Computed values

the gas-phase reaction MeCpH → cyclo[C(CH2)CH2CHCHCH] + H, MeCpH: 1-methylcyclopentadiene; RPBE//PBE0-D3(BJ) (remark: not checked against measurements); reaction enthalpy at 298 K 310.3 kJ/mol
splitting of cyclo[CH<sub>2</sub>CH<sub>2</sub>CH<sub>2</sub>CH<sub>2</sub>CH] into cyclo[CH<sub>2</sub>CH<sub>2</sub>CH<sub>2</sub>CHCH] and atomic hydrogen on silicon-terminated tetragonal MoSi<sub>2</sub>(112) (all species adsorbed); RPBE//rev-vdW-DF2 (remark: the barrier may be too low, as DFT didn't follow the whole path); activation barrier from the adsorbed reactant 1.82 eV
hydroxylated α-Al<sub>2</sub>O<sub>3</sub>(0001) termination with 15.3 μ-OH/nm², Sn atom (bonded to 4 F, and to 2 O of the surface) of intact adsorbed SnF4, θ = 0.73 nm⁻²; PBEsol ΔSCF on r2SCAN+rVV10 geometries (remark: its lab check passed, but had no case like this; its calibration, in a metal, may not carry over; at best metastable, as a reacted form is lower; a bond of the surface opens); core-level Sn 3d5/2 binding energy (from the vacuum level of the adsorbate-free surface, calibrated to one measured line) 490.95 eV
hydrogen–rubidium neutral-atom pair in isolation, lowest state found, referenced to the free atoms; scalar-relativistic LDA (remark: not checked against measurements); interaction energy (2 Å apart) -1.755 eV
C at the Σ3 (111)[1-10] symmetric tilt grain boundary in bcc Nb, one solute atom per 0.76 nm²; RPBE (remark: the same calculation in r2SCAN missed its lab check; a lower structure of the clean boundary exists); segregation energy from an interstitial site in bulk Nb (negative if bound) (most stable site) -0.50 eV
a shorted capacitor of tetragonal (P4mm) BaTiO3 (001) between Co-ended CoAl(001) electrodes, 16 cation planes thick, ending in TiO2 below and BaO above, CsCl-type CoAl strained to fit the film, abrupt single-domain model, polarized toward the top interface, planes counted from the interface that the polarization points away from; r2SCAN+rVV10 (remark: not checked against measurements); density of states at the Fermi level in cation plane 7 0.00042 per eV per cation; density of states at the Fermi level in cation plane 8 1.4e-05 per eV per cation; density of states at the Fermi level in cation plane 9 0.0015 per eV per cation; density of states at the Fermi level in cation plane 10 7.1e-05 per eV per cation; density of states at the Fermi level in cation plane 11 0.0094 per eV per cation; density of states at the Fermi level in cation plane 12 0.00037 per eV per cation
the gas-phase dissociative ionization e⁻ + IrCp(CO)(PF3) → Ir(CO)(PF3)⁺ + Cp + 2 e⁻; PBE0-D3(BJ)//ωB97X-D3(BJ) (remark: not checked against measurements); thermochemical threshold energy at 0 K 12.40 eV
methylated amorphous SiO<sub>2</sub> with 2.8 × 10¹⁴ Si-CH<sub>3</sub>/cm² and 1.4 × 10¹⁴ OH/cm² (SiOCH model), reaction O-H* + Ru(dmpd)2 → O-Ru(dmpd)* + Hdmpd (Ru(dmpd)2 = bis(2,4-dimethylpentadienyl)ruthenium) at a full inhibitor layer of acetic acid (bound by AcOH + OH* → C2H3O2* + H2O; 0.7 per nm²), 1.45 nm² of surface per supercell; HSE06-D3(BJ)//r2SCAN+rVV10 (remark: not checked against measurements; one patch of a glass that a learned potential made; the slab may have a lower form); reaction energy (from the separated reactants to the adsorbed products) 1.84 eV; reaction energy (from the separated reactants to the separated products) 1.53 eV